DFT results

Within r2SCAN, tetragonal AlFe3Si2 (P4/mmm, No. 123) is found to have a mean phonon frequency (Fe) of 265 cm-1, a mean phonon frequency (Al) of 348 cm-1 and a mean phonon frequency (Si) of 336 cm-1.
Within r2SCAN, orthorhombic Zr3Ca5F22 (P2_12_12, No. 18) is found to have a mean phonon frequency (Ca) of 210 cm-1, a mean phonon frequency (Zr) of 254 cm-1 and a mean phonon frequency (F) of 300 cm-1.
tetragonal In2Ra3O5Cl2 (I4/mmm, No. 139) was studied in r2SCAN, where its mean phonon frequency (Ra) equals 77 cm-1, its mean phonon frequency (In) equals 173 cm-1, its mean phonon frequency (O) equals 327 cm-1 and its mean phonon frequency (Cl) equals 148 cm-1.
Within r2SCAN, BaRh2B2 (I4/mmm) is found to have a mean phonon frequency (Ba) of 85 cm-1, a mean phonon frequency (Rh) of 190 cm-1 and a mean phonon frequency (B) of 484 cm-1.
monoclinic AuLiI4 (P2_1/c, No. 14) was studied in r2SCAN+rVV10, where its mean phonon frequency (Li) equals 196 cm-1, its mean phonon frequency (Au) equals 101 cm-1 and its mean phonon frequency (I) equals 82 cm-1.
rhombohedral TaLa6O12 (R-3, No. 148) was studied in r2SCAN, where its mean phonon frequency (La) equals 122 cm-1, its mean phonon frequency (Ta) equals 148 cm-1 and its mean phonon frequency (O) equals 338 cm-1.
Within r2SCAN, Cu3AsS4 (Pmn21) is found to have a mean phonon frequency (Cu) of 121 cm-1, a mean phonon frequency (As) of 196 cm-1 and a mean phonon frequency (S) of 259 cm-1.
Within r2SCAN+rVV10, orthorhombic AlBa3S4Cl (Pnma, No. 62) is found to have a mean phonon frequency (Ba) of 84 cm-1, a mean phonon frequency (Al) of 360 cm-1, a mean phonon frequency (S) of 213 cm-1 and a mean phonon frequency (Cl) of 127 cm-1.